DFT results

MnNbO₄ [I4₁md, tetragonal] (element: Mn) was studied in PBEsol+U+V (U and V by linear response), where its band gap by PBEsol+U+V equals 1.83 eV.
Within PBEsol+U+V (U and V by linear response), K₂CuCo₂(SH)S₃ [Aem2, orthorhombic] (element: Co) is found to have a band gap by PBEsol+U+V of 1.78 eV.